{"compound": "palmierite-type V2Ba3O8", "method": "HSE06, with r2SCAN's spin-orbit correction", "calculated band gap in the photodiode [eV]": 5.37}
{"compound": "AlScO3 perovskite", "method": "HSE06, without spin-orbit coupling", "calculated band gap in the photodiode [eV]": 6.57}
{"compound": "HfTeO5", "space_group": "C2/c", "system": "wavelength: 248, thickness: 2000, diameter: 80, bias: 5, gap: HSE06, bands: semilocal, shift: -0.54", "method": "HSE06, with r2SCAN's spin-orbit correction and a shift set by hand", "remark": "with an input set by hand", "calculated band gap in the photodiode [eV]": 3.50}
{"compound": "Ag2Ga2TeSe3", "space_group": "C2", "method": "HSE06, with r2SCAN's spin-orbit correction", "calculated band gap in the photodiode [eV]": 1.30}
{"compound": "SrAl2O4", "space_group": "P21", "method": "HSE06, with r2SCAN's spin-orbit correction", "calculated band gap in the photodiode [eV]": 5.95}
{"compound": "orthorhombic Bi2SiO5", "space_group": "Cmc21", "method": "HSE06, with r2SCAN's spin-orbit correction", "calculated band gap in the photodiode [eV]": 3.68}
{"compound": "sanbornite (BaSi2O5)", "method": "HSE06, with r2SCAN's spin-orbit correction", "calculated band gap in the photodiode [eV]": 6.60}
{"compound": "AlInSeS2", "space_group": "Cc", "system": "wavelength: 193, thickness: 2000, diameter: 80, bias: 5, gap: HSE06, bands: semilocal", "method": "HSE06, with r2SCAN's spin-orbit correction", "calculated band gap in the photodiode [eV]": 2.72}
{"compound": "B8 BaO", "method": "HSE06, with r2SCAN's spin-orbit correction", "calculated band gap in the photodiode [eV]": 3.80}
{"compound": "NaAsS2", "space_group": "P21/c", "method": "HSE06, with r2SCAN's spin-orbit correction", "calculated band gap in the photodiode [eV]": 2.06}
{"compound": "SiSe", "space_group": "Pnma", "system": "wavelength: 940, thickness: 600, diameter: 5, bias: 1.2, gap: HSE06, bands: hse06", "method": "HSE06, with r2SCAN's spin-orbit correction", "calculated band gap in the photodiode [eV]": 0.92}
{"compound": "ordered Mg0.5Cd0.5GeP2", "space_group": "I-4", "method": "HSE06, with r2SCAN's spin-orbit correction", "calculated band gap in the photodiode [eV]": 2.18}
{"compound": "ordered Ba1.5Sr1.5SbN", "space_group": "P63/mmc", "method": "HSE06, with r2SCAN's spin-orbit correction", "calculated band gap in the photodiode [eV]": 1.29}
{"compound": "Sn3Cd2O8", "space_group": "C2/m", "method": "HSE06, with r2SCAN's spin-orbit correction", "calculated band gap in the photodiode [eV]": 2.91}
{"compound": "ThSiO4", "space_group": "I41/amd", "method": "HSE06, with r2SCAN's spin-orbit correction", "calculated band gap in the photodiode [eV]": 6.93}
{"compound": "CaC2-type BaO2", "method": "HSE06, with r2SCAN's spin-orbit correction", "calculated band gap in the photodiode [eV]": 3.81}
{"compound": "TiCuTlSe3", "space_group": "P21/m", "method": "HSE06, with r2SCAN's spin-orbit correction", "calculated band gap in the photodiode [eV]": 0.87}
{"compound": "Li2GeO3", "space_group": "Cmc21", "method": "HSE06, with r2SCAN's spin-orbit correction", "calculated band gap in the photodiode [eV]": 5.67}
{"compound": "CsPaO3", "space_group": "Pm-3m", "system": "wavelength: 266, thickness: 1000, diameter: 30, bias: 2, gap: G0W0, bands: semilocal", "method": "G0W0@r2SCAN, with r2SCAN's spin-orbit correction", "calculated band gap in the photodiode [eV]": 5.00}
{"compound": "PdSrTeO6", "space_group": "P312", "method": "HSE06, with r2SCAN's spin-orbit correction", "calculated band gap in the photodiode [eV]": 3.49}
{"compound": "In2Ba4Te2S5", "space_group": "P4/mbm", "method": "HSE06, with r2SCAN's spin-orbit correction", "calculated band gap in the photodiode [eV]": 2.78}
{"compound": "β-V2Mg2O7", "method": "HSE06, without spin-orbit coupling", "calculated band gap in the photodiode [eV]": 4.32}
{"compound": "SnS2", "space_group": "R-3m", "method": "HSE06, with r2SCAN's spin-orbit correction", "calculated band gap in the photodiode [eV]": 2.27}
{"compound": "AlYSe3", "space_group": "Pnma", "system": "wavelength: 193, thickness: 2000, diameter: 80, bias: 5, gap: HSE06, bands: semilocal", "method": "HSE06, with r2SCAN's spin-orbit correction", "calculated band gap in the photodiode [eV]": 1.35}
{"compound": "PbBa2O3", "space_group": "P-1", "method": "HSE06, with r2SCAN's spin-orbit correction", "calculated band gap in the photodiode [eV]": 3.61}
{"compound": "GeBrF", "space_group": "Pnma", "method": "HSE06, with r2SCAN's spin-orbit correction", "calculated band gap in the photodiode [eV]": 3.91}
{"compound": "SnMgTl2Te4", "space_group": "I-42m", "system": "wavelength: 530, thickness: 500, diameter: 5, bias: 0, gap: HSE06, bands: semilocal", "method": "HSE06, with r2SCAN's spin-orbit correction", "calculated band gap in the photodiode [eV]": 0.82}
{"compound": "SbSeBr", "space_group": "Pnma", "method": "HSE06, with r2SCAN's spin-orbit correction", "calculated band gap in the photodiode [eV]": 1.71}
{"compound": "LaTeI", "space_group": "Pnma", "system": "wavelength: 193, thickness: 2000, diameter: 50, bias: 3, gap: HSE06, bands: hse06", "method": "HSE06, with r2SCAN's spin-orbit correction", "calculated band gap in the photodiode [eV]": 2.55}
{"compound": "β-GeSe2", "space_group": "P21/c", "method": "HSE06, with r2SCAN's spin-orbit correction", "calculated band gap in the photodiode [eV]": 2.39}
{"compound": "scheelite-type ReNaO4", "method": "HSE06, with r2SCAN's spin-orbit correction", "calculated band gap in the photodiode [eV]": 5.08}
{"compound": "ordered Cs0.6Na0.4Cl", "space_group": "Immm", "method": "HSE06, with r2SCAN's spin-orbit correction", "calculated band gap in the photodiode [eV]": 6.00}